Simulation summary

In the lab, OSn (P4/nmm) shows an electron affinity of 3.8 eV (printed film about 4 nm thick, UPS). When a nanosheet of romarchite (OSn) (3 layers) is calculated with rev-vdW-DF2, the electron affinity χ is 3.98 eV.

When a nanosheet of ordered Hf0.75Ti0.25Se2 in C2/m (1 layer) is calculated with PBE+D3(BJ), the electron affinity χ is 5.22 eV.

We ran DFT-r2SCAN on a thin film exposing the (010) face of ordered In0.5Al0.5N (about 12 Å thick (on the ordered crystal's own axes)) and found that its electron affinity χ is 3.96 eV.

When a nanosheet of ordered Zr0.5Ti0.5S3 in Pm (1 layer) is calculated with DFT (LDA) (remark: doubtful), the electron affinity χ is 5.48 eV.

As measured, SnO2 (P42/mnm) has an electron affinity of 4.8 eV. When a (0001) slab of SnO2 (tin oxide) in P3221 (10.4 Å film) is calculated with PBE+D3(BJ), the electron affinity χ is 5.52 eV.

When CuLaOSe (100) in P4/nmm (6.0 Å film) is calculated with DFT-r2SCAN, the electron affinity χ is 2.11 eV.

We ran optB86b-vdW on the (110) surface of CuInTe2 in I-42d (8.7 Å film) and found that its electron affinity χ is 4.08 eV.

When a nanosheet of S4Se2Sn3 in Cm (2 layers) is calculated with PBE+D3(BJ) (remark: doubtful), the electron affinity χ is 5.45 eV.

When GePbSSe (010) in Pmn21 (11.5 Å film) is calculated with DFT-PBEsol, the electron affinity χ is 3.02 eV.

When ordered In0.5Al0.5P0.5Sb0.5 (11-20) in R3m (4.3 Å film) is calculated with revPBE, the electron affinity χ is 3.59 eV.

When a nanosheet of HSi in P-3m1 (3 layers) is calculated with DFT (LDA), the electron affinity χ is 3.29 eV.

We ran WC on a nanosheet of Mo3Se5Te (remark: doubtful) and found that its electron affinity χ is 3.67 eV.

We ran DFT-HSE06 on a sheet of ZrSn3Se8 in P-3m1 (1 layer) and found that its electron affinity χ is 5.67 eV.

We ran HSEsol on a sheet of Sc4SeS5 (remark: doubtful) and found that its electron affinity χ is 5.07 eV.

When the (11-20) surface of Cd3Zn2S3Se2 in R3m (6.1 Å film) is calculated with AM05, the electron affinity χ is 3.74 eV.

When ordered Zr0.5Hf0.5O2 (100) in I-4m2 (6.0 Å film) is calculated with HSE06@PBE, the electron affinity χ is 2.12 eV.